Within GGA-PBEsol, a ZnHgSeTe(112̄0) slab (P3m1) (4.3 Å film) is found to have an electron affinity of 3.64 eV.
a BiCdS₂Br(010) slab (C2/m) (4.0 Å film) was studied in HSE06@PBE, where its calculated smallest direct gap equals 3.322 eV.